the coincidence interface of Ru(0001) with N-terminated wurtzite AlN(000-1) (commensurate 4:3 interface supercell, rotated 30°, AlN strained 0.5%/0.5%) was studied in r2SCAN+rVV10 (remark: not checked against measurements; an idealized interface), where its work of cleaving inside the Ru, leaving its interfacial layer attached equals 6.14 J/m^2.